We ran hybrid DFT (HSE06) on a sheet of Zr2Pt2Te3Se5 (remark: doubtful: the step to a band edge, which was taken from another method's bands, may not hold here) and found that its calculated bandgap energy is 0.43 eV.
When Mo2W3 (C2/m) is calculated with PBE+SOC, the calculated bandgap energy is 0.00 eV.